compound & system & functional & remark & result \\
\hline
a-InGaZnO$_4$ (cooling rate 270 K/ps) & O atom (bonded to 2 In and 1 Ga at 1.83 to 2.24 Å), melt-quench model no. 2, without defects & HSE06 on r2SCAN geometries & such values missed their lab check; a learned potential made the glass & ¹⁷O quadrupolar coupling constant C_Q 5.22 MHz \\
amorphous Ga$_2$O$_3$ & O atom (bonded to 3 Ga; 3.34 Å from the defect) at an O vacancy (charge 0; the missing O was bonded to 3 Ga; nearest metals Ga at 1.3 Å, Ga at 1.7 Å, Ga at 2.4 Å, Ga at 3.3 Å and Ga at 3.7 Å) & r2SCAN & such values missed their lab check; a learned potential made the glass & ¹⁷O quadrupolar coupling constant C_Q 5.63 MHz; quadrupolar asymmetry parameter η$_Q$ 0.80 \\
a-InGaZnO (In:Ga:Zn = 4:2:3) & O atom (bonded to 1 In, 1 Ga and 1 Zn; 2.87 Å from the defect) at an O vacancy holding two H (charge +2; as one H on metal and a hydroxyl; the missing O was bonded to 1 In, 1 Ga and 2 Zn; nearest metals Ga at 1.8 Å, Zn at 2.1 Å, In at 2.5 Å, Zn at 2.9 Å and Zn at 3.5 Å) & r2SCAN & such values missed their lab check; a learned potential made the glass & ¹⁷O quadrupolar coupling constant C_Q 5.79 MHz; quadrupolar asymmetry parameter η$_Q$ 0.39 \\
a-InGaZnO (In:Ga:Zn = 2:1:1) & O atom (bonded to 2 In and 2 Ga; 2.49 Å from the defect) at an O vacancy holding one H (charge -1; as H on metal; the missing O was bonded to 2 Ga and 1 Zn; nearest metals Ga at 1.7 Å, Ga at 1.9 Å, Zn at 2.4 Å, Ga at 2.6 Å and Ga at 3.7 Å) & HSE06 on r2SCAN geometries & such values missed their lab check; a learned potential made the glass; the structure isn't a minimum in HSE06; metals trap two of the electrons, and in HSE06 such forms are almost never as stable as charge +1 & ¹⁷O quadrupolar coupling constant C_Q 1.93 MHz \\
a-InGaZnO (In:Ga:Zn = 5:1:3) & O atom (bonded to 1 In, 1 Ga and 2 Zn at 1.88 to 2.48 Å), melt-quench model no. 4, without defects & r2SCAN with semicore states & such values missed their lab check; a learned potential made the glass & ¹⁷O quadrupolar coupling constant C_Q -1.47 MHz \\
a-InGaZnO (In:Ga:Zn = 5:1:6) & O atom (bonded to 2 In and 2 Zn; 3.47 Å from the defect) at interstitial H (charge +1; as a hydroxyl; nearest metals Zn at 2.3 Å, In at 2.4 Å, In at 2.5 Å, Zn at 2.6 Å and In at 3.0 Å) & r2SCAN & such values missed their lab check; a learned potential made the glass & ¹⁷O quadrupolar coupling constant C_Q -3.49 MHz; quadrupolar asymmetry parameter η$_Q$ 0.47 \\
indium gallium oxide (amorphous, 1 In per 2 Ga) & O atom (bonded to 2 In and 2 Ga; 3.79 Å from the defect) at interstitial H (charge -1; as a hydroxyl; nearest metals In at 2.6 Å, In at 2.7 Å, Ga at 2.9 Å, Ga at 3.0 Å and Ga at 3.2 Å) & HSE06 on r2SCAN geometries & such values missed their lab check; a learned potential made the glass; metals trap two of the electrons, and in HSE06 such forms are almost never as stable as charge +1; includes a lasting rearrangement of the glass & ¹⁷O quadrupolar coupling constant C_Q 2.00 MHz \\
indium gallium oxide (amorphous, 2 In per 1 Ga) & O atom (bonded to 2 In and 1 Ga; 2.48 Å from the defect) at interstitial H (charge +1; as a hydroxyl; nearest metals Ga at 2.5 Å, Ga at 2.6 Å, In at 2.7 Å, In at 2.8 Å and In at 2.9 Å) & r2SCAN & such values missed their lab check; a learned potential made the glass & ¹⁷O quadrupolar coupling constant C_Q 5.26 MHz; quadrupolar asymmetry parameter η$_Q$ 0.62 \\
amorphous In-Ga-Zn oxide (In:Ga:Zn = 10:1:1) & O atom (bonded to 3 In and 1 Zn; 3.05 Å from the defect) at an O vacancy holding one H (charge +1; as H on metal; the missing O was bonded to 2 In, 1 Ga and 1 Zn; nearest metals In at 2.1 Å, Zn at 2.2 Å, In at 2.2 Å, Ga at 2.4 Å and In at 3.6 Å) & LAK on r2SCAN geometries & such values missed their lab check; a learned potential made the glass & ¹⁷O quadrupolar coupling constant C_Q -1.67 MHz \\
a-InGaZnO (In:Ga:Zn = 2:2:1) & O atom (bonded to 1 In, 1 Ga and 2 Zn at 1.84 to 2.39 Å), melt-quench model no. 4, without defects & LAK on r2SCAN geometries & such values missed their lab check; a learned potential made the glass & ¹⁷O quadrupolar coupling constant C_Q -2.90 MHz \\
a-InGaZnO (In:Ga:Zn = 3:1:2) & O atom (bonded to 2 In and 1 Zn; 3.41 Å from the defect) at an O vacancy holding one H (charge +1; as H on metal; the missing O was bonded to 2 In, 1 Ga and 1 Zn; nearest metals Zn at 2.0 Å, In at 2.1 Å, Ga at 2.3 Å, In at 2.5 Å and Zn at 3.2 Å) & r2SCAN & such values missed their lab check; a learned potential made the glass & ¹⁷O quadrupolar coupling constant C_Q 5.34 MHz; quadrupolar asymmetry parameter η$_Q$ 0.58 \\
indium zinc oxide (amorphous, 1 In per 3 Zn) & O atom (bonded to 3 In and 1 Zn at 2.16 to 2.28 Å), melt-quench model no. 4, without defects & r2SCAN with semicore states & such values missed their lab check; a learned potential made the glass & ¹⁷O quadrupolar coupling constant C_Q -2.40 MHz \\